bare Ni(111), surface Ni atom (bonded to 9 Ni, and to O of the adsorbate; level with the adsorbate-free surface's top heavy atom; one of 3 alike) beside reacted MoO2Cl2 (split into ClMoO2 (on Ni) and Cl (on Ni)), coverage 1.20 per nm² by r2SCAN+rVV10 (remark: other products may be lower) → minimum bond distance r_min(Ni–Ni) 2.42 Å, upper end of the Ni–Ni bond-length range 2.60 Å, Ni–O bond length to the adsorbate 2.03 Å